First-principles data

RbAgLa2Br8 [P2/m] by r²SCAN+rVV10 → distance to the next valence band 0.64 eV
C2H6N4NaO4P [C2/c, #15] by r²SCAN+rVV10 → distance to the next valence band 0.11 eV
BaMgF4 [Cmcm] by r²SCAN → distance to the next valence band 0.00 eV
Sr3BiAs (strontium bismuth arsenide) [P2_1/c, #14] by r²SCAN+rVV10 → distance to the next valence band 0.04 eV
ordered MoSe0.5S1.5 [P-6m2, #187] by r²SCAN+rVV10 → distance to the next valence band 0.01 eV
TlNb(AsO4)2 [P-3m1, #164] by r²SCAN → distance to the next valence band 0.14 eV
LaZnInSe3 (lanthanum zinc indium selenide) [Pnma, #62] by r²SCAN+rVV10 → distance to the next valence band 0.21 eV
Ag3BiS3 (silver bismuth sulfide) [R3c, #161] by r²SCAN → distance to the next valence band 0.98 eV
Ba4PbCl10 (barium lead chloride) [R-3m, #166] by r²SCAN+rVV10 → distance to the next valence band 0.14 eV
RaPt2S4 [P21/m] by r²SCAN → distance to the next valence band 0.17 eV
AgCuHgI4 (silver copper mercury iodide) [P222, #16] by r²SCAN+rVV10 → distance to the next valence band 0.00 eV
Cs2NaGa3F12 (cesium sodium gallium fluoride) [R-3m, #166] by r²SCAN → distance to the next valence band 0.00 eV
CsHoZnTe3 (cesium holmium zinc telluride) [Cmcm, #63] by r²SCAN+rVV10 → distance to the next valence band 0.11 eV
Be2(BO3)Br [R-3c, #167] by r²SCAN → distance to the next valence band 0.00 eV
LiBa2ReN4 (lithium barium rhenium nitride) [P2_1/m, #11] by r²SCAN → distance to the next valence band 0.00 eV
terbium disulfide (TbS2) [P2_1/c, #14] by r²SCAN → distance to the next valence band 0.00 eV
magnesium sulfide (MgS) [P4_2/mnm, #136] by r²SCAN → distance to the next valence band 0.03 eV
Dy4B6O15 [C2/c, #15] by r²SCAN → distance to the next valence band 0.00 eV
RbTl4I5 (rubidium thallium iodide) [Immm, #71] by r²SCAN+rVV10 → distance to the next valence band 0.15 eV
C9H8Br2O [P2_1/c, #14] by r²SCAN+rVV10 → distance to the next valence band 0.00 eV
cristobalite-type boron phosphate by r²SCAN → distance to the next valence band 0.00 eV
antifluorite dicalcium germanide by r²SCAN → distance to the next valence band 0.00 eV
AuPSe4 [P-1, #2] by r²SCAN+rVV10 → distance to the next valence band 0.42 eV
magnesium hydride (MgH2) [Pbca, #61] by r²SCAN → distance to the next valence band 0.00 eV